[r2SCAN] monoclinic Al2Co8Mn4SiSn (#12) (remark: doubtful: it includes the strain energy of another functional's geometry): mixing energy relative to Mn2Co4AlSn and Mn2Co4AlSi in the R-3m structure = 6.376 meV atom⁻¹